formula  case  theory  remark  result
breakdown of CH$_{2}$C(O)CHCC(CC)CC already adsorbed on ruthenium (10$\bar{1}$1) into CH$_{2}$C(O)CHCC(C)CC* and adsorbed C  -  r²SCAN+rVV10//rev-vdW-DF2  the same calculation in rev-vdW-DF2 missed its lab check  activation energy from the adsorbed reactant 1.07 eV
coincidence interface of W(110) with Al-terminated α-Al2O3(0001)  surface cell ratio 11:4, misorientation 7.1°, ε1 = 3% and ε2 = -3.4% in Al$_{2}$O$_{3}$  r²SCAN  an idealized interface; the partner is strained, as a thick film wouldn't be  shortest distance between tungsten and aluminum atoms on opposite sides of the interface 2.77 angstrom; shortest distance between tungsten and oxygen atoms on opposite sides of the interface 2.07 angstrom